We ran rev-vdW-DF2 on C2H2 adsorbed on the clean Co(0001) surface (intact molecule, surface coverage 1.19 nm^-2) and found that its shortest interfacial C-Co bond, adsorbate C to substrate Co is 1.99 angstrom.